First-principles data

formula	symmetry	case	theory	result
ordered SnS0.5Se0.5	-	sheet, uniaxial ΔL/L_0 = +0.8% along the in-plane direction orthogonal to a shortest lattice vector	LAK	E_vac − E_CBM 3.1 eV
CsSrF3	Pm-3m	-	LAK	cell volume per atom 22 A^3/atom
trigonal Bi2Mg2Ba	P-3m1, No. 164	(0001) in-plane biaxial strain of +3%	r2SCAN+rVV10	strain energy E_s 13.79 meV/atom; half-trace of the in-plane stress tensor (compression negative) 2.057 GPa
cubic LiPF4	P-43m, No. 215	-	PET-MAD-S 1.6 (machine-learned potential)	E_form -2.2 eV per atom
trigonal AlW2N3	P3m1, No. 156	-	rVV10+SOC	computed band gap 0.0 eV
orthorhombic NbCd2C2	Imm2, No. 44	-	PBE	electronic DOS in a window of about ±0.2 eV centered on the Fermi energy 0.492 states/eV per atom
orthorhombic Zr2AlTlO6	Amm2, No. 38	-	HSE06@PBE	computed band gap 3.8 eV
trigonal Co2W	P-3m1, No. 164	in the unit cell of WMo2	PW91	electronic DOS in a window of about ±0.2 eV centered on the Fermi energy 1.514 states/eV per atom; spin polarisation near the Fermi level -43.18 %; maximum local spin moment 1.262 μB
CsRbSnF6	P-3m1	P-3m1 order with 0% unlike pairs	SevenNet-l3i5+D3(BJ) (machine-learned potential)	E_form -2.9 eV per atom
cubic AgCr2Te4	Fd-3m, No. 227	-	PBEsol	electronic DOS in a window of about ±0.4 eV centered on the Fermi energy 0.326 states/eV per atom; spin polarisation near the Fermi level 37.93 %; maximum local spin moment 2.896 μB
rhombohedral TiAl2BaO6	R32, No. 155	-	SevenNet-l3i5 (machine-learned potential)	cell volume per atom 11 A^3/atom
In2PI	P-6m2	-	PBEsol	computed direct gap E_g,dir 0.342 eV
KLiS2	P63/mmc	-	SevenNet-0 (machine-learned potential)	cell volume per atom 24 A^3/atom
monoclinic VMo3Se4Te4	Cm, No. 8	+0.5% [100] uniaxial strain	r2SCAN+rVV10	maximum first-shell bond length around selenium 2.543 Å; mean lateral strain ε_lat -0.056 %
trigonal ordered InAs0.5Sb0.5	P3m1, No. 156	(0001) in-plane biaxial strain of +2%	PBE	strain energy E_s 7.067 meV/atom; half-trace of the in-plane stress tensor (compression negative) 1.659 GPa
MnP-type NiSi	Pnma	-0.5% biaxial strain in the (100) plane	PBE	electronic DOS in a window of about ±0.2 eV centered on the Fermi energy 0.287 states/eV per atom; strain energy E_s 0.556 meV/atom; half-trace of the in-plane stress tensor (compression negative) -1.440 GPa
trigonal Ga2InN3	P3m1, No. 156	-	LDA	computed direct gap E_g,dir 0.511 eV
rutile GeO2	P42/mnm	+1.6% uniaxial strain along [100], other dimensions held	PBEsol	lowest Γ-point phonon frequency excluding acoustic modes (imaginary reported as negative) 150.8 1/cm
monoclinic IrW3Ti4Si8	Pm, No. 6	-	PBE	electronic DOS in a window of about ±0.4 eV centered on the Fermi energy 0.625 states/eV per atom
PbTaO3	Pm-3m	-	SCAN	cell volume per atom 13 A^3/atom
trigonal MoNbN2	P-3m1, No. 164	(0001) plane strained biaxially by +3%, remaining dimensions unchanged	PBEsol	mean nearest-neighbour (NN) spacing 2.202 Å; min. Mo–1NN distance 2.185 Å; maximum first-shell bond length around molybdenum 2.201 Å
tetragonal TaYN2F2	P-4m2, No. 115	-	PBE	cell volume per atom 13 A^3/atom
NbHfSe4	-	sheet	PBE	computed band gap 0.0 eV
tetragonal AlGa3Eu	I4mm, No. 107	+0.8% [001] uniaxial strain	PBE	cell length a 4.421 Å; c lattice constant 10.73 Å; mass per unit volume 6.146 g/cm³; mean nearest-neighbour (NN) spacing 2.720 Å; min. Al–1NN distance 2.510 Å; maximum first-shell bond length around aluminum 2.618 Å
MoReS4	R3m	at 1.5 GPa	PBE+D3(BJ)	computed band gap 0.0 eV
rhombohedral SnCs2Cl3I3	R3m, No. 160	-	PBE	cell volume per atom 43 A^3/atom
InAlN2	P3m1	+2.25% uniaxial strain along [1-100]	PBEsol	m_e* 0.14 m_e
cubic CuNiAl2	Fm-3m, No. 225	-	MACE-MPA-0 (machine-learned potential)	Voigt–Reuss–Hill shear modulus 51.07 GPa; aggregate Young's modulus Y (VRH) 137.4 GPa; Poisson's ratio ν_H in the Hill approximation 0.346
hexagonal ordered W0.5Mo0.5Se2	P-6m2, No. 187	(0001) in-plane biaxial strain of -1.2%	rev-vdW-DF2	cell volume per atom 21 A^3/atom
trigonal PtNiAsI	P3m1, No. 156	-	PBE	cell length a 3.821 Å; c lattice constant 6.356 Å; mass per unit volume 9.415 g/cm³; mean nearest-neighbour (NN) spacing 2.578 Å; min. I–1NN distance 2.717 Å; maximum first-shell bond length around iodine 2.717 Å
Hf2RuNi	Immm	-	PET-OMat-S (machine-learned potential)	E_form -0.6 eV per atom
trigonal ordered In0.75Ga0.25Se0.625S0.375	P3m1, No. 156	-	PBE+D3(BJ)	computed direct gap E_g,dir 0.458 eV